ScSnSbO6 in P42nm by G0W0@r²SCAN (with r²SCAN's spin-orbit coupling added) -> calculated direct QP gap (G₀W₀+SOC) 4.33 eV, calculated difference between the direct and fundamental band gaps (G0W0+SOC) 0.00 eV